Computed values

At the DFT-r2SCAN level, CoIn<sub>2</sub>(100) (space group Fddd) (6.4 Å film) (remark: doubtful) shows an average DOS within approximately ±0.2 eV of the Fermi level of 0.439 states/eV per atom and a spin polarization P close to the Fermi level of 9.67 %.
At the HISS+SOC level, CaLa2P (space group R-3m) shows an average DOS within approximately ±0.2 eV of the Fermi level of 1.147 states/eV per atom and an average Fermi velocity of 2.240 10⁵ m/s.
According to PET-MAD-S 1.6 (machine-learned potential), Nb<sub>2</sub>W<sub>6</sub>Mo<sub>3</sub>(100) (space group C2/m) (14.2 Å film) has a surface energy of 3.6 J m-2.
At the HISS level, a (100) surface slab of CaNi<sub>2</sub>Ga<sub>2</sub> (about 8 Å thick, with Eu for the outermost Ca) shows a spin polarization P close to the Fermi level of -5.41 % and a largest atomic spin magnetic moment of 6.956 μ_B.
According to HISS, C3A(101) (space group I4/mmm) (3.6 Å film) has a CBM depth below vacuum of 1.7 eV.
At the PET-OMat-S+D3(BJ) (machine-learned potential) level, Mg<sub>2</sub>Ge<sub>2</sub>Sb<sub>3</sub>As (space group C2) shows an atomic volume of 29 Å3/atom.
At the r²SCAN+D3(BJ)-ATM+SOC level, AgAl(001) (space group P2<sub>1</sub>/m) (13.3 Å film) (remark: doubtful: it includes the strain energy of another functional's geometry) shows a surface energy of 1.2 J m-2.
According to HSE03, the (11-20) surface of Ru3RhPt2 (space group P3m1) (8.1 Å film) has an average DOS within approximately ±0.2 eV of the Fermi level of 1.110 states/eV per atom.
At the DFT-PBEsol level, a neutral H interstitial in Hf3Rh2Al3 (space group P-62m) (24-atom cell, from the pure elements) shows a defect formation enthalpy ΔH<sub>f</sub> of -0.1 eV.
According to SevenNet-l3i5 (machine-learned potential), Sr<sub>3</sub>RhIn<sub>3</sub>Sn<sub>2</sub>(10-10) (space group P-62m) (13.3 Å film) has a surface energy of 0.4 J m-2.
At the DFT-PBEsol level, cadmium incorporated on the bismuth sublattice in bismuth oxyselenide (space group I4/mmm) (1 in 10) shows a substitution energy of 1.1 eV.
At the DFT-r2SCAN level, neutral manganese on the tellurium site (6-fold site) in BaCaMnTe<sub>3</sub> (space group Cmcm) (36-atom cell, from the pure elements) (remark: not the ground state) shows a defect formation enthalpy ΔH<sub>f</sub> of 5.7 eV.